compound & space group & case & functional & remark & result \\
\hline
CoTi & No. 164 & - & rVV10 & - & net spin moment 0.68 Bohr magnetons per atom \\
WSeTe & - & sheet & DFT (PBEsol) & - & CBM depth below vacuum 3.44 eV \\
Sr2RuNbO6 & P4/mmm & +1% biaxial strain in the (001) plane & MACE-MPA-0 (machine-learned potential) & - & volume 13.5 Å3/atom \\
Al2SeS & P-3m1 & - & PBE+D3(BJ) & - & static dielectric constant κ 8.3 \\
Cr2WTa3C6 & No. 143 & - & DFT (r2SCAN) & - & calculated energy gap 0.00 eV \\
ordered Mg0.75Zn0.25O & No. 65 & - & RPBE & - & energy relative to the C2/m ordering with 42% unlike pairs 0.885 meV atom⁻¹ \\
SiO2 & No. 46 & -3.6% isotropic strain within the (001) plane & PET-MAD-S 1.6+D3(BJ) (machine-learned potential) & - & strain energy per atom 15.80 meV atom⁻¹; mean in-plane normal stress in the tension-positive convention -3.829 GPa \\
MoW3Se6Te2 & - & sheet, +2% uniaxial strain in its plane, at right angles to a shortest lattice vector, other dimensions held & DFT (r2SCAN) & doubtful & CBM depth below vacuum 3.51 eV \\